Calculated properties

compound, space group, case, theory, remark, result
HfTaMoO6, P-31c, at 300 K, r²SCAN+U, -, median heat-carrier MFP 92 nm; median group velocity of heat-carrying phonons 2.9 km/s; median heat-carrier lifetime 26 ps
rhombohedral HgAsP, "R3m, #160", -, r²SCAN+rVV10, without LO-TO splitting, ω_max(Γ) 427 cm⁻¹
Sr5Ta4O15, P-3m1, -, r2SCAN, has imaginary modes; without LO-TO splitting, ω_max(Γ) 900 cm⁻¹
rhombohedral MgB9N, "R-3m, #166", -, r2SCAN, -, highest polar LO phonon frequency 1154 cm⁻¹
rhombohedral Mg2ScSbO6, "R3, #146", -, r2SCAN, without LO-TO splitting, ω_max(Γ) 721 cm⁻¹
monoclinic Ge2SiSe4, "P21/c, #14", 300 K, r²SCAN+rVV10, -, κL ∥ a (within one 100 nm grain) 0.69 W m⁻¹ K⁻¹; lattice thermal conductivity along the b axis within a single 100 nm grain 0.48 W m⁻¹ K⁻¹; κL along c in a single 100 nm grain 0.62 W m⁻¹ K⁻¹
tetragonal BaDy2PdO5, "P4/mbm, #127", 300 K, r2SCAN, -, frequency below which phonons contribute 50% of κL 62 cm⁻¹; frequency below which phonons contribute 90% of κL 297 cm⁻¹
Y3TaO7, C2221, -, r2SCAN, -, directionally averaged linear thermal expansion coefficient αL at 200 K 3.0 ppm/K; directionally averaged linear thermal expansion coefficient αL at 300 K 4.2 ppm/K; directionally averaged linear thermal expansion coefficient αL at 400 K 4.8 ppm/K; directionally averaged linear thermal expansion coefficient αL at 500 K 5.1 ppm/K; directionally averaged linear thermal expansion coefficient αL at 700 K 5.5 ppm/K; directionally averaged linear thermal expansion coefficient αL at 1000 K 5.6 ppm/K
cubic LaCu3Co4O12, "Im-3, #204", -, r²SCAN+U, -, isochoric specific heat capacity (298 K) 0.469 J/g·K
monoclinic KMgMnCl6, "C2/c, #15", 300 K, r²SCAN+U+rVV10, -, frequency below which phonons contribute 50% of κL 36 cm⁻¹; frequency below which phonons contribute 90% of κL 125 cm⁻¹
hexagonal HfRuSi, "P-62m, #189", -, r2SCAN, -, N(EF) including spin-orbit coupling 0.39 per eV per atom; cohesive energy including spin-orbit coupling 6.58 eV/atom
β-Ga2O3, C2/m, at 600 K, r2SCAN, -, frequency below which phonons contribute 50% of κL 79 cm⁻¹; frequency below which phonons contribute 90% of κL 233 cm⁻¹
NaSnP, P63mc, at 600 K, r²SCAN+rVV10, -, κL ∥ a (within one 100 nm grain) 1.9 W m⁻¹ K⁻¹; lattice thermal conductivity along the b axis within a single 100 nm grain 1.9 W m⁻¹ K⁻¹; κL along c in a single 100 nm grain 0.61 W m⁻¹ K⁻¹
MgBeSn2As4, I-4, electrons, r²SCAN + SOC, "The undoped crystal's own electrons and holes change the coefficient by 10 μV/K or more up to 10¹⁸ per cm³ at 900 K, and the second set's often at heavier doping and lower temperature too. Those values hang on the gap, and on giving electrons and holes the same relaxation time. r2SCAN usually makes a gap too narrow. HSE06 gives these bands a gap of 1.20 eV", maximum power factor per unit relaxation time (PF/τ) for Seebeck magnitudes ≥ 100 μV/K at 300 K 5.4 ×10¹⁰ W/(m K² s); maximum power factor per unit relaxation time (PF/τ) for Seebeck magnitudes ≥ 100 μV/K at 600 K 17 ×10¹⁰ W/(m K² s)
tetragonal CuZn2MnS4, "I-42m, #121", 300 K, r2SCAN, "metallic, and in good metals electrons carry most of the heat; the lattice part leaves out scattering by electrons, so may be too high", lattice thermal conductivity κL 15 W m⁻¹ K⁻¹; kL (no isotope scattering) 16 W m⁻¹ K⁻¹; lattice thermal conductivity at a grain size of 100 nm 6.0 W m⁻¹ K⁻¹; thermal diffusivity of the lattice 7.8 mm²/s; volumetric heat capacity at constant volume 1.95 MJ/(m³ K); heat-capacity-weighted mean anharmonic linewidth relative to frequency (%) 1.9
triclinic hilgardite (Ca2B5O9Cl·H2O), "P1, #1", conduction-band electrons, HSE06 + SOC, -, Seebeck coefficient S at T = 300 K and doping concentration 1e+18 cm⁻³ -422 μV K⁻¹; Seebeck coefficient S at T = 300 K and doping concentration 1e+19 cm⁻³ -230 μV K⁻¹; Seebeck coefficient S at T = 300 K and doping concentration 1e+20 cm⁻³ -78 μV K⁻¹